formula	space group	functional	result
La2Ni2In	Pbam	DFT-r2SCAN	elastic constant (C11) 85.5 GPa; elastic constant (C12) 51.2 GPa; elastic constant (C13) 49.7 GPa; elastic constant (C22) 94.3 GPa; elastic constant (C23) 58.7 GPa; elastic constant (C33) 92.5 GPa
FePt4Cu3	P4/mmm	DFT-r2SCAN	formation energy -0.26 eV per atom
monoclinic TmScGe₂O₇	No. 5	DFT-r2SCAN	electron density of states mass 0.47 m_e; effective density of conduction states at 300 K 8.1e+18 per cm³; distance to the next conduction band 0.78 eV; hole mass 3.0 m_e; hole density of states mass 5.1 m_e; effective density of valence states at 300 K 2.9e+20 per cm³
orthorhombic Ca₂MgAs₂	No. 36	r2SCAN+rVV10	electrons per atom (filled shells, As 4s) 1.8; band centre from the valence band top (filled shells, As 4s) -9.73 eV; electrons per atom (filled shells, As 4p) 5.0; band centre from the valence band top (filled shells, As 4p) -1.56 eV
orthorhombic Bi₂SeS₂	No. 71	r2SCAN+rVV10	elastic constant (C44) 2.0 GPa; elastic constant (C55) 31.0 GPa; elastic constant (C66) 19.3 GPa
triclinic NbOF₃	No. 2	r2SCAN+rVV10	nearest neighbours (Nb–O) 1.80 Å; nearest neighbours (Nb–F) 1.85 Å
orthorhombic Y₂Si₃	No. 63	DFT-r2SCAN	unscreened plasma energy of free electrons 3.43 eV; least unscreened plasma energy over polarisations 2.70 eV; lowest plasmon 15.80 eV; plasmonic quality −ε1/ε2 at 633 nm 0.22; sunlight absorbed by an opaque piece 41 %; daylight through a 10 nm film 25 %
rock salt LaP	-	DFT-HSE06	theoretical band gap 0.12 eV
Ni6Zn2CN	P4/mmm	DFT-r2SCAN	permittivity at 633 nm (ε1) 1.5; permittivity at 633 nm (ε2) 14
monoclinic Sr₃FeSb₂O₉	No. 12	r2SCAN+U	sizes of spin moments (with spin-orbit coupling, Fe) 3.38 μB
Cd2P2Se6	C2/m	r2SCAN+rVV10 shifted to the HSE06 gap	refractive index at 589 nm (perpendicular to the ab plane) 2.59; refractive index at 589 nm (along b) 3.03; refractive index at 589 nm (along a) 3.03
monoclinic WO(SO₄)₂	No. 14	r2SCAN+rVV10	field gradient Vzz (W) -9.96 ×10²¹ V/m²; field gradient's asymmetry (W) 0.65
triclinic CuC₃H₆S₃I	No. 2	r2SCAN+rVV10 shifted to the HSE06 gap	refractive index at long wavelengths 2.05; electronic permittivity 4.21; refractive index at 589 nm 2.19; birefringence at long wavelengths 0.384; birefringence at 589 nm 0.553; onset of direct absorption at 1 per μm 2.38 eV
monoclinic AgS₂O₆F₂	No. 14	DFT-r2SCAN	elastic constant (C44) 5.5 GPa; elastic constant (C55) 7.9 GPa; elastic constant (C66) 11.5 GPa; elastic constant (C15) -1.6 GPa; elastic constant (C25) -0.9 GPa; elastic constant (C35) -1.0 GPa
tetragonal SrSc₄Ag₅	No. 123	DFT-r2SCAN	field gradient Vzz (Sr) -8.13 ×10²¹ V/m²; field gradient's asymmetry (Sr) 0.00; quadrupole coupling size (Sr) 60.0 MHz; highest NQR line (Sr) 9.99 MHz
Ca2InRhO6	P21/c	DFT-r2SCAN	volume 12.1 Å³ per atom